Simulation summary

[PET-OMat-S (machine-learned potential)] Ir3Cu4Al5 (space group Cmm2, No. 35): volume = 14.0 Å³ per atom
[PBE] La8MnGa3 (space group P6_3mc, No. 186): volume = 29.5 Å³ per atom
[r2SCAN] Nb4WSi (space group P4/mcc, No. 124), using the Nb4FeSi cell parameters: density of states within about 0.4 eV of the Fermi level = 0.890 states/eV per atom
[WC] HfGeZr2O8 (space group P1, No. 1), uniaxial strain ε = +1.5% along [100]: calculated band gap = 3.74 eV
[PBEsol] CuGaPCl (space group I2_12_12_1, No. 24), under biaxial strain of +2% in the (100) plane: energy relative to the unstrained cell = 2.112 meV/atom, mean in-plane stress, positive in tension = 1.405 GPa
[MACE-MPA-0 (machine-learned potential)] LaB5P (space group P4mm, No. 99) (remark: without LO-TO splitting): top optical phonon = 1156 cm⁻¹
[MACE-MPA-0+D3(BJ) (machine-learned potential)] Mg2ZnCl6 (space group C2/m, No. 12): energy of formation = -1.82 eV per atom
[SevenNet-l3i5 (machine-learned potential)] HfW2TiO8 (space group Cmmm), -0.5% uniaxial strain along [001] (remark: doubtful: it relaxed to a cell whose proportions differ from the given one's by over 8%): energy relative to the unstrained cell = 0.213 meV/atom, uniaxial stress, positive in tension = -1.123 GPa
[PBEsol] BeZnSeTe (space group P3m1, No. 156), under biaxial strain of +3% in the (0001) plane: volume = 23.3 Å³ per atom
[optB86b-vdW] ordered Zr0.5Ti0.5Se2 (space group P-4m2, No. 115), at a pressure of 1.5 GPa: calculated band gap = 0.00 eV
[PBEsol] AuCu3-type MgPd3: volume = 14.9 Å³ per atom
[r2SCAN] SrAl2PbO6 (space group P4/mmm): volume = 10.7 Å³ per atom